We ran DFT-r2SCAN on an O atom (bonded to 1 In and 3 Zn; 3.06 Å from the defect) at interstitial H (charge -1; as H on metal; nearest metals Zn at 1.6 Å, In at 1.9 Å, Zn at 2.9 Å, In at 3.1 Å and Ga at 3.2 Å) in amorphous phase of InGaZnO4 (270 K/ps quench) (remark: not checked against measurements; a learned potential made the glass; usually not the lowest form at this charge; without the cell's charged background, about 0.2 eV higher per unit of positive charge; with the core hole its sign may differ) and found that its O 1s binding energy shift without final-state effects, relative to the O average in the defect-free film is -0.14 eV and its initial-state O 1s core-level binding energy shift relative to the same atom in the defect-free structure is -0.17 eV.